AuKF₆ [R-3]
functional: r2SCAN
remark: doubtful: two programs disagree under PBEsol
electron effective mass: 5.56 mₑ

Zn₂Hg₅Te₇ [I-4m2]
functional: PET-OMat-S (machine-learned potential)
volume: 35 Å³/atom